Calculated properties

Calculations on Mg on Ga's site with added H near the interface of Si3N4 on the polar faces of Al0.25Ga0.75N (3.1 Å deep in Al₀.₂₅Ga₀.₇₅N, measured from interface 1, its cation face (0001) adjoining Si₃N₄) with HSE06 hybrid DFT (remark: one site in one model; its depth differs with its charge; not checked against measurements) yield a binding energy (positive if bound) relative to interstitial H 5.8 Å into the Al0.25Ga0.75N (Fermi level at the VBM of Al0.25Ga0.75N) of 1.49 eV, a binding energy (positive if bound) relative to interstitial H 5.8 Å into the Al0.25Ga0.75N (Fermi level at mid-gap of Al0.25Ga0.75N) of 1.49 eV and a binding energy (positive if bound) relative to interstitial H 5.8 Å into the Al0.25Ga0.75N (Fermi level at the CBM of Al0.25Ga0.75N) of 0.57 eV.